oxygen vacancy (V_O) close to the interface between amorphous SiO2 and amorphous InGaZnO4, 0.7 Å into the amorphous InGaZnO4 from interface 2, total charge +1, reaction: H in the O vacancy → the vacancy + H on a nearby anion | r2SCAN + harmonic transition-state theory (remark: one path at one site in one model; the reactants have a lower arrangement; only H's modes are counted; no tunnelling; not checked against measurements) | kinetic isotope effect on the forward rate, hydrogen over deuterium (at 125 °C) 2.2 | kinetic isotope effect on the forward rate, hydrogen over deuterium (at 400 °C) 1.7
Cu (Fm-3m, #225), C interstitial defect (C_i) | PBEsol (remark: not checked against measurements) | formation energy relative to that of C's most stable site 0.00 eV
otherwise hydrogen-covered (000-1) face of 4H-SiC with bilayer steps, reaction SiCl4(g) → SiCl3* + Cl* (dissociative adsorption; SiCl3 goes to the C atom and Cl to the Si atom) at an atom of a step's edge and a top atom bonded to it (bare Si and bare C), surface supercell of 2.62 nm² | r2SCAN+rVV10 | Si-C distance at the transition state (a bond that the reaction forms) 3.05 Å | Cl-Si distance at the transition state (a bond that the reaction forms) 2.74 Å | Si-Cl distance at the transition state (a bond that the reaction breaks) 2.10 Å | lower bound on the transition state's imaginary frequency 91 cm-1
a-Si3N4 with an areal density of 4.3 per nm² for NH2 and 4.3 per nm² for NH, reaction RuCpEt(CO)2 → Ru(C5H5)Et(CO)* + CO (RuCpEt(CO)2 = dicarbonyl(cyclopentadienyl)(ethyl)ruthenium), supercell area of 1.16 nm² | HSE06-D3(BJ)//r2SCAN+rVV10 (remark: not checked against measurements; its edge-sharing tetrahedra may be unusually reactive; one patch of a glass that a learned potential made; the slab has a lower form) | reaction energy (from the separated reactants to the adsorbed products) 0.21 eV | reaction energy (from the separated reactants to the separated products) 0.54 eV | desorption energy of the gaseous product 0.33 eV